Simulation summary

Pb2TlCl7 (C2/m, No. 12)
functional: DD-r²SCANH with spin-orbit coupling
excess of the least direct gap over the band gap by DD-r2SCANH: 0.12 eV

V2Ba2LiNaO8 (P-3m1, No. 164)
functional: DD-r²SCANH with spin-orbit coupling
excess of the least direct gap over the band gap by DD-r2SCANH: 0.00 eV

ScKO2 (R-3m, No. 166)
functional: DD-r²SCANH
excess of the least direct gap over the band gap by DD-r2SCANH: 0.55 eV

calcium indium oxide (CaIn2O4) (Fd-3m, No. 227)
functional: DD-r²SCANH with spin-orbit coupling
excess of the least direct gap over the band gap by DD-r2SCANH: 0.00 eV

orthorhombic barium cerium oxide (Pnma, No. 62)
functional: DD-r²SCANH with spin-orbit coupling
excess of the least direct gap over the band gap by DD-r2SCANH: 0.00 eV

YOBr (P4/nmm)
functional: DD-r²SCANH with spin-orbit coupling
excess of the least direct gap over the band gap by DD-r2SCANH: 0.00 eV

AgLi3O2 (Iba2, No. 45)
functional: DD-r²SCANH with spin-orbit coupling
excess of the least direct gap over the band gap by DD-r2SCANH: 0.34 eV

wulfenite (PbMoO4) (I41/a)
functional: DD-r²SCANH with spin-orbit coupling
excess of the least direct gap over the band gap by DD-r2SCANH: 0.14 eV